Simulation summary

Task: estimate the LAK with a full core hole on r2SCAN geometries result for an O atom (neighbours Ga at 1.85 Å (which has 4 O), Ga at 1.91 Å (5 O), Ga at 1.96 Å (5 O); 2.31 Å from the defect) at an O vacancy (charge +2; the missing O was bonded to 4 Ga; nearest metals Ga at 2.1 Å, Ga at 2.2 Å, Ga at 2.3 Å, Ga at 2.5 Å and Ga at 3.4 Å) in amorphous form of Ga₂O₃ (broadening of 1 eV, energy axis shifted so the ZnO peak matches experiment) (remark: not checked against measurements; a learned potential made the glass).
Answer: O K-edge XANES peak height (absolute cross section, peak 1 of 4) 1.13 Mb, cross section at the 2nd of 4 maxima in the O K-edge NEXAFS 1.01 Mb, oxygen K-edge X-ray absorption cross section at peak 3 of 4 0.74 Mb and cross section at the 4th of 4 maxima in the O K-edge XANES 0.62 Mb

Task: estimate the r2SCAN result for Al at the Hf position paired with Nb at the Hf position in monoclinic hafnium oxide (charge 0, atom: Al with 6 O at 1.85 to 2.07 Å, part of the defect).
Answer: ground-state q_Bader(Al) 2.52 e

Task: estimate the HISS result for N at a substitutional site paired with Sn at a substitutional site in c-silicon (spin magnetic moments of 0 and 1 μB in charge states +1 and 0, respectively) (remark: such values missed their lab check).
Answer: vertical emission energy for radiative capture of an electron by the defect in charge state +1 0.33 eV, vertical absorption energy for exciting an electron from the defect at charge 0 to the conduction band 0.97 eV, classical (Franck-Condon) emission energy for radiative hole capture at charge 0 0.45 eV and vertical hole photoionization energy of the defect in charge state +1 1.10 eV

Task: estimate the PBE0-D3(BJ)/SMD//B3LYP-D4 result for the aqueous cleavage of the Si-Si bond of SiF2-Si on an edge of a ten-atom cage cut from silicon and capped with H, as on a (100) face (a cluster model of silicon) by acid hydrolysis with H3O⁺ (3 further explicit waters, etchant at 1 mol/L, an alternative to the lowest path found, associative path) (remark: this method missed its lab check; rough, as a constrained structure stands in for a saddle; probably too high, as the hydronium must stay beside the bond).
Answer: overall free-energy barrier ΔG‡ (25 °C, largest climb from the reactants or any earlier minimum) 138.7 kJ mol⁻¹

Task: estimate the PBEsol (partly with r2SCAN force constants) + T-matrix and Boltzmann transport result for H at the O position in alpha-alumina in R-3c (1×10²⁰ defects per cm³ at 300 K, -2 charge state, spin 1/2, H relaxed to an interstitial-like position next to its vacated site, excluding scattering by free carriers, within the relaxation time approximation) (remark: the same calculation in r2SCAN missed its lab check on dopants that give free carriers; the defect's scattering is probably a little low; leaves out scattering by the defect's spin or reorientation).
Answer: phonon frequency at 50% cumulative lattice thermal conductivity 4.6 THz and MFP below which phonons contribute 50% of the lattice thermal conductivity 27 nm

Q: What does HSE06 give for a Si atom (bonded to 1 H at 1.74 Å and 3 C at 1.83 to 1.90 Å; bonded to the added H; 0.4 Å into the 4H-SiC from the interface) at interstitial H (charge +1; 2.1 Å into the 4H-SiC from the interface) in a stack of SiO₂/4H-SiC(1-100) (remark: one small model of the interface)?
A: The IAO partial charge on Si in the ground state is 1.19 e.

Q: What does TASK give for oxygen-vacancy–nitrogen complex near the interface of an amorphous SiO₂ film on amorphous InGaZnO₄ (at a depth of 1.2 Å in amorphous InGaZnO₄ from interface 2) (remark: one site in one model; shallow levels aren't counted; the defect moves or rebonds away from this site; includes a wider rearrangement of the stack; a more oxidized form may be more stable; a charge that is stable in HSE06 wasn't tried in r2SCAN)?
A: The stable charge state at the a-InGaZnO₄ VBM is 5 e.

Q: What does HSE06 on r2SCAN geometries give for a Zn atom (bonded to 4 O; 3.93 Å from the defect) at an O vacancy holding one H (charge -1; as H on metal; the missing O was bonded to 3 In and 1 Ga; nearest metals In at 2.0 Å, Ga at 2.1 Å, In at 2.2 Å, In at 2.2 Å and Zn at 3.3 Å) in a-InGaZnO (In:Ga:Zn = 3:1:2) (remark: such values missed their lab check; a learned potential made the glass; it may ionize in a larger cell; metals trap two of the electrons, and in HSE06 such forms are almost never as stable as charge +1; the sign means little, as η is near 1)?
A: The ⁶⁷Zn quadrupole coupling constant (C_Q) is -11.6 MHz.

Q: What does r2SCAN+rVV10 give for the reaction O-H* + O-Al(OiPr)2* → (O)2Al(OiPr)* + iPrOH (later ligand exchange; following O-H* + Al(OiPr)3 → O-Al(OiPr)2* + iPrOH; the grafted Al is bonded to one O and one OH of the surface) on non-crystalline SiO₂ bearing 4.1 surface OH groups per nm² (slab area 1.45 nm² per cell) (remark: one patch of a glass that a learned potential made; charges from the smooth valence density)?
A: The Bader atomic charge on the reacting Al centre at the saddle point is 2.48 e.

Q: What does PBEsol give for Mn_Al at the RhAl(110)/α-quartz SiO₂(0001) coincidence interface with O-terminated SiO₂ (area per solute 1.25 nm², supercell with 10:6 surface cells, rotation angle 0°, in-plane strains in SiO₂ of 0.9% and -1.1%) (remark: the same calculation in r2SCAN missed its lab check; an idealized interface, with no sites tried inside the SiO2; the partner has distorted; the conductor would break within itself first; the fracture surfaces are metastable; the bare oxygen-rich face may have a lower form)?
A: The effect of solute on work of separation, per solute atom, Rice-Wang (positive = cohesion-enhancing, negative = embrittling), RhAl-side fracture surface carrying the solute is -0.65 eV.

Q: What does r2SCAN give for an O atom (bonded to 2 Ga and 1 Zn; 3.39 Å from the defect) at an O vacancy (charge +2; the missing O was bonded to 2 Ga and 1 Zn; nearest metals Zn at 2.5 Å, Ga at 2.9 Å, Ga at 2.9 Å, Zn at 2.9 Å and Ga at 3.1 Å) in amorphous gallium-zinc oxide (1:1 Ga:Zn) (remark: not checked against measurements; a learned potential made the glass; includes a lasting rearrangement of the glass; without the cell's charged background, about 0.2 eV higher per unit of positive charge; with the core hole its sign may differ)?
A: The ΔE_B(O 1s, initial state) with respect to the pristine-film O average is 0.48 eV and the initial-state contribution to the O 1s binding energy shift, referenced to the same atom with no defect present is 0.47 eV.

Q: What does r2SCAN give for a recoiling Te atom in Sb2Te3 (tetradymite structure, bonded to 3 Sb, 140-atom cell at 0 K, at r2SCAN+rVV10's lattice, kicked along [0.68 -1 0.32 0.05], 28° from pointing at a bonded neighbour, on a line that passes 1.2 Å from the Te atom 4.1 Å ahead, one trajectory after a recoil of 18.8 eV) (remark: not checked against measurements)?
A: The highest potential energy of any trajectory frame, referenced to the ideal crystal is 12.10 eV.

Q: What does HSE06 on r2SCAN geometries give for aluminum-doped diamond (Fd-3m, 1.56% of C sites substituted, 2.8×10²¹ cm⁻³) (periodic neutral impurities, r2SCAN lattice of the undoped host, spin-orbit coupling neglected) (remark: not checked against measurements; its carriers are neither clearly free nor bound)?
A: The doping-induced shift of the lowest level of the split conduction band edge (minority spin) is 0.013 eV, the weight of the conduction band minimum (CBM) state in its lowest split level, minority spin is 43 %, the doping-induced shift of the second-lowest level of the split conduction band edge (minority spin) is 0.128 eV and the spectral weight of the 2nd-lowest sublevel of the split CB edge for minority spin is 51 %.

Q: What does r2SCAN-D4//ωB97X-D3(BJ) give for the gas-phase dissociation NiMe2(cod) → NiMe(cod) + CH3 (cod: 1,5-cyclooctadiene) (remark: not checked against measurements)?
A: The bond dissociation energy at 0 K is 2.01 eV.

Task: estimate the r2SCAN ΔSCF on r2SCAN+rVV10 geometries result for a surface Sn atom (bonded to 5 O, and to O of the adsorbate; 2.0 Å below the adsorbate-free surface's top heavy atom) beside the adsorbed product of the step OH* + CF3COOH → O2CCF3* + H2O on hydroxylated rutile SnO2(110), with 4.7 terminal OH and 4.7 bridging OH per nm² (coverage 0.78 per nm²) (remark: its lab check passed, but had no case like this; its calibration, in a metal, may not carry over; the product may have lower forms).
Answer: BE(Sn 3d5/2) relative to E_vac of the surface prior to adsorption (single-line experimental calibration) 492.41 eV

Q: What does PBEsol on rescaled r2SCAN geometries give for the Rh-F complex formed by replacing two Cu atoms with one Rh and one F in Cu (copper) in Fm-3m (supercell with 108 lattice sites) (remark: not checked against measurements; only an order of magnitude, with no vibrational entropy)?
A: The equilibrium log₁₀[c_pair/(c_1 c_2)] in dilute solution at 100 °C (c_1 and c_2 for unpaired atoms, all concentrations per host atom) is 0.5 and the equilibrium log₁₀[c_pair/(c_1 c_2)] in dilute solution at 400 °C (c_1 and c_2 for unpaired atoms, all concentrations per host atom) is 0.4.

Task: estimate the r2SCAN on HSE06 geometries result for Al at the Zr position paired with Si at the Zr position in m-zirconia (charge 0, spin 1/2, about C1 symmetry, nucleus: Si with 4 O at 1.64 to 1.66 Å, part of the defect, 2.89 Å from the atom with the most spin) (remark: a lower, rearranged state exists).
Answer: local spin population from Voronoi analysis -0.005 electrons

Q: What does transition-state theory on rev-vdW-DF2//r2SCAN+rVV10 give for the reaction H2Se(g) → SeH* + H* (dissociative adsorption; SeH goes to the Ga atom and H to the As atom) at two bonded surface atoms (bare Ga and bare As) on clean GaAs (110) facet (periodic surface cell, 1.35 nm²) (remark: r2SCAN+rVV10 missed its lab check on barriers)?
A: The log10 of the reaction rate per free site in s⁻¹ from the gas at 1 Torr and 400 °C is 2.0, the log10 of the reaction rate per free site in s⁻¹ from the gas at 1 Torr and 550 °C is 2.1, the log10 of the reaction rate per free site in s⁻¹ from the gas at 1 Torr and 700 °C is 2.2, the log10 of the rate constant in s⁻¹ from the adsorbed state at 400 °C is 7.6, the log10 of the rate constant in s⁻¹ from the adsorbed state at 550 °C is 8.6 and the log10 of the rate constant in s⁻¹ from the adsorbed state at 700 °C is 9.3.

Task: estimate the DD-r2SCAN + one-dimensional multiphonon theory with HSE06 coupling result for Mg at the Si position paired with a Si vacancy in 4H-silicon carbide in P6₃mc (kk configuration on Si sites, total magnetic moment 0 μ_B for q = 0 and 1 μ_B for q = -1, metastable configuration for q = -1) (remark: the same atoms are lower as another defect; the spin is unsure; may be a broken-symmetry spin state; from an extrapolated curve; other routes probably dominate; such values missed their lab check badly, and real capture can be far faster).
Answer: hole trapping cross-section at room temperature, direct multiphonon mechanism, trap charge -1 before capture 2.7e-21 cm²

Q: What does HSE06 give for vanadium (V, which isn't a vacancy) on Si's site in beta-Si3N4 in P63/m (charge -2, spin 3/2, about Cs symmetry, nucleus: Si with 4 N at 1.64 to 1.75 Å, 3.14 Å from the atom with the most spin)?
A: The local spin population from Voronoi analysis is 0.018 electrons, the integrated s spin density inside the atomic PAW sphere is 0.002 electrons, the integrated p spin density inside the atomic PAW sphere is 0.006 electrons and the atomic d spin population ρ_d (PAW sphere) is 0.004 electrons.

Task: estimate the r2SCAN+rVV10//rev-vdW-DF2 result for the reaction Rh(CH2CHCH2)* → Rh* + CH2CHCH2* on Si-terminated MnP-type RhSi(011) (axes b < a < c) precovered with 15.2 Si per nm² (cell cross-section 1.58 nm^2) (remark: this method puts whole depositions too far uphill).
Answer: reaction energy for separately adsorbed reactants and products -0.09 eV

Q: What does HSE06 on r2SCAN geometries give for an O atom (bonded to 3 Ga; 3.27 Å from the defect) at an O vacancy holding one H (charge +1; as H on metal; the missing O was bonded to 3 Ga; nearest metals Ga at 1.6 Å, Ga at 1.9 Å, Ga at 3.0 Å, Ga at 3.2 Å and Ga at 3.6 Å) in amorphous Ga-Zn oxide (Ga:Zn = 5:1) (remark: such values missed their lab check; a learned potential made the glass; includes a lasting rearrangement of the glass)?
A: The ¹⁷O NMR quadrupolar coupling parameter C_Q is 5.43 MHz.

Task: estimate the LDA result for polar o-HfO₂ with 6.25% of the cations replaced by Tb and 1.56% of the O sites left vacant as compensation (fully relaxed Hf₃₀Tb₂O₆₃ supercell, one special quasi-random structure).
Answer: orientationally averaged static dielectric constant, clamped cell 21.3, κ along the long axis a (static, fixed strain) 19.0, ε_b at fixed strain (static) 23.0 and low-frequency dielectric constant along [001], the polar axis, at constant strain 22.0

Q: What does r2SCAN give for an O atom (bonded to 3 Ga; 3.53 Å from the defect) at interstitial H (charge -1; as a hydroxyl; nearest metals Ga at 2.2 Å, Ga at 2.3 Å, Ga at 2.3 Å, Ga at 2.6 Å and Ga at 2.7 Å) in amorphous indium-gallium oxide (1:5 In:Ga) (remark: such values missed their lab check; a learned potential made the glass; metals trap two of the electrons, and in HSE06 such forms are almost never as stable as charge +1; includes a lasting rearrangement of the glass)?
A: The ¹⁷O NMR quadrupolar coupling parameter C_Q is 4.86 MHz and the EFG asymmetry parameter η is 0.73.

Task: estimate the harmonic transition-state theory on optB88-vdW//rev-vdW-DF2 result for the reaction HCOOH* → COOH* + H* on Mo(110) precovered with 6.2 O per nm² (1.12 nm² cell) (remark: the same calculation in rev-vdW-DF2 missed its lab check on clean surfaces' barriers; the barrier may be too high, as the path starts above the reactants' lowest state; the layer rearranges into a higher form than its reference, and a lower one may exist).
Answer: log10 k_f(200 °C) in s⁻¹ 9.0, log10 k_f(300 °C) in s⁻¹ 9.8 and log10 k_f(400 °C) in s⁻¹ 10.3

Task: estimate the RPBE//rev-vdW-DF2 result for the surface step Ti(CH₃)Cl₃* + SiH₃* → Ti(CH₃)Cl₂* + SiH₃Cl* on the Si/Ti-terminated (0001) face of Ti₅Si₃ (remark: this method puts whole depositions too far uphill; the program warned about an electronic state).
Answer: reaction energy for separately adsorbed reactants and products -0.30 eV

Q: What does rev-vdW-DF2 give for the reaction HCOOH* → HCOO* + H* on Ru(0001) precovered with 1.9 (Cp) per nm² (1.59 nm² cell) (remark: this method missed its lab check on clean surfaces' barriers; the clean surface's cell may differ in width)?
A: The ΔE_a,app (covered − clean), with gas-phase reference states is -0.10 eV.

Task: estimate the LAK on r2SCAN geometries result for a Ga atom (bonded to 5 O; 3.61 Å from the defect) at interstitial H (charge -1; as a hydroxyl; nearest metals Ga at 2.4 Å, In at 2.7 Å, In at 2.8 Å, Ga at 2.8 Å and In at 3.0 Å) in amorphous indium-gallium oxide (2:1 In:Ga) (remark: such values missed their lab check; a learned potential made the glass; it may ionize in a larger cell; metals trap two of the electrons, and in HSE06 such forms are almost never as stable as charge +1; the sign means little, as η is near 1).
Answer: ⁷¹Ga C_Q 13.6 MHz

Q: What does transition-state theory on HSE06-D3(BJ)//r2SCAN+rVV10 give for the reaction GeH4(g) → GeH3* + H* (dissociative adsorption; GeH3 goes to the Ga atom and H to the Sb atom) at two bonded surface atoms (bare Ga and bare Sb) on clean GaSb(110) (1.58 nm² cell) (remark: r2SCAN+rVV10 missed its lab check on barriers)?
A: The log10 of the reaction rate per free site in s⁻¹ from the gas at 1 Torr and 400 °C is -0.8, the log10 of the reaction rate per free site in s⁻¹ from the gas at 1 Torr and 550 °C is 0.0, the log10 of the reaction rate per free site in s⁻¹ from the gas at 1 Torr and 700 °C is 0.6, the log10 of the rate constant in s⁻¹ from the adsorbed state at 400 °C is 5.2, the log10 of the rate constant in s⁻¹ from the adsorbed state at 550 °C is 6.5 and the log10 of the rate constant in s⁻¹ from the adsorbed state at 700 °C is 7.5.

Q: What does r2SCAN+rVV10 give for the reaction Br(g) → Br(surface) on Br-covered W(110) at a coverage of 7.1 Br atoms/nm², starting from the clean surface (0.85 nm^2 surface supercell) (remark: this method missed its lab check)?
A: The coverage-averaged reaction energy, 0 → this coverage is -3.85 eV.

Q: What does LAK on r2SCAN geometries give for a Ga atom (with a share of the trapped electrons; neighbours O at 1.84, 1.88 and 1.94 Å; nearest metal In at 2.90 Å; 1.72 Å from the defect) at an O vacancy (charge 0; the missing O was bonded to 3 In and 1 Ga; nearest metals Ga at 1.7 Å, In at 1.9 Å, In at 2.4 Å, In at 2.9 Å and In at 3.5 Å) in amorphous In-Ga-Zn oxide (In:Ga:Zn = 10:1:1) (remark: such values missed their lab check; a learned potential made the glass)?
A: The ⁷¹Ga C_Q is 13.4 MHz and the EFG asymmetry parameter η is 0.53.

Task: estimate the BEEF-vdW on rev-vdW-DF2 geometries result for an ordered monolayer of the carboxylic acid C13H23F3O2 (R-COOH → RCOO* + ½ H2, R = 12,12,12-trifluorododecyl) on adsorbate-free Ni(111) surface (remark: not checked against measurements; a small difference, which magnifies errors).
Answer: ΔE_rxn per additional molecule for a coverage change from 3.21 to 3.85 nm⁻² (exothermic if negative) -0.6 eV and ΔE_rxn per additional molecule for a coverage change from 3.85 to 4.81 nm⁻² (exothermic if negative) -1.4 eV